Simulation summary

compound, symmetry, case, theory, remark, result
ScSbTe3, -, sheet, DFT (PBEsol), -, mean nearest-neighbour (NN) spacing 2.897 Å; height difference Δz between the highest and lowest atoms 7.186 Å; lattice parameter along the a axis 4.130 Å; lattice parameter b 7.221 Å; average distance from the Sc site to its 6 nearest neighbors 2.929 Å
SnCdSeTe, Pmn21, on the lattice of SnGeSeTe, rev-vdW-DF2, -, mean nearest-neighbour (NN) spacing 2.774 Å; average distance from the Cd site to its 3 nearest neighbors 2.693 Å
ordered In0.75Ga0.25Se0.75S0.25, "P3m1, trigonal", "+1.6% (0001) biaxial strain, out-of-plane dimension fixed", PBE+D3(BJ), -, mean nearest-neighbour (NN) spacing 2.603 Å; minimum first-shell coordination distance d_min of S 2.562 Å; distance from S to its farthest first-shell neighbor 2.562 Å
CeOSe, "F-43m, cubic", with the lattice vectors of CeOS, DFT (PBEsol), -, mean nearest-neighbour (NN) spacing 2.605 Å; average distance from the Se site to its 4 nearest neighbors 2.605 Å
Co2NiGe6, "P-3m1, trigonal", with the lattice vectors of Co2NiSi6, DFT (PBE), -, mean nearest-neighbour (NN) spacing 2.311 Å; avg. 1NN shell distance (Ge site) 2.446 Å
HfWCo, "Fmmm, orthorhombic", "+1.5% (100) biaxial strain, out-of-plane dimension fixed", DFT (PBEsol), -, mean nearest-neighbour (NN) spacing 2.568 Å; minimum first-shell coordination distance d_min of Co 2.458 Å; distance from Co to its farthest first-shell neighbor 2.633 Å
Cu2WS4, -, "free-standing 2D crystal, +1% in-plane uniaxial strain perpendicular to the shortest lattice vector", DFT (PBEsol), -, mean nearest-neighbour (NN) spacing 2.253 Å; height difference Δz between the highest and lowest atoms 2.576 Å; minimum first-shell coordination distance d_min of Cu 2.303 Å; distance from Cu to its farthest first-shell neighbor 2.308 Å; resulting in-plane strain in the transverse direction -0.099 %
rock-salt NbN, -, -, DFT (PBEsol), doubtful, mean nearest-neighbour (NN) spacing 2.185 Å
SrCuOS, Pmmm, on the lattice of CaCuOS, DFT (PBE), -, mean nearest-neighbour (NN) spacing 2.263 Å; average distance from the Sr site to its 8 nearest neighbors 2.822 Å
LiCuBi2S6, R3, "+2.4% biaxial strain in the (0001) plane, other dimensions held", DFT (PBEsol), -, mean nearest-neighbour (NN) spacing 2.477 Å; minimum first-shell coordination distance d_min of S 2.386 Å; distance from S to its farthest first-shell neighbor 2.805 Å
NbP, I41md, "+2% uniaxial strain along [001], other dimensions held", DFT (PBEsol), -, mean nearest-neighbour (NN) spacing 2.536 Å; minimum first-shell coordination distance d_min of Nb 2.536 Å; distance from Nb to its farthest first-shell neighbor 2.537 Å
ordered Sn0.125Si0.375Ge0.5, "I-42m, tetragonal", +2.4% [001]/[110] shear strain, DFT (PBEsol), -, mean nearest-neighbour (NN) spacing 2.419 Å; minimum first-shell coordination distance d_min of Sn 2.594 Å; distance from Sn to its farthest first-shell neighbor 2.616 Å
FeCoB, "Ima2, orthorhombic", "+1.5% (001) biaxial strain, out-of-plane dimension fixed", DFT (LDA), -, mean nearest-neighbour (NN) spacing 2.103 Å; minimum first-shell coordination distance d_min of Co 2.102 Å; distance from Co to its farthest first-shell neighbor 2.656 Å
ordered Sr0.5Ba0.5ZrO3, "P4/mmm, tetragonal", +6.75% [001]/[100] shear strain, DFT (PBEsol), -, mean nearest-neighbour (NN) spacing 2.229 Å; minimum first-shell coordination distance d_min of Sr 2.756 Å; distance from Sr to its farthest first-shell neighbor 3.051 Å
cubic perovskite LaAlO3, -, "+2.4% (111) biaxial strain, out-of-plane dimension fixed", DFT (PBEsol), -, mean nearest-neighbour (NN) spacing 2.070 Å; minimum first-shell coordination distance d_min of O 1.916 Å; distance from O to its farthest first-shell neighbor 1.916 Å
K2YTe2F, "Cmmm, orthorhombic", with the lattice vectors of Ag2YTe2F, DFT (PBEsol), -, mean nearest-neighbour (NN) spacing 2.601 Å; average distance from the K site to its 6 nearest neighbors 3.000 Å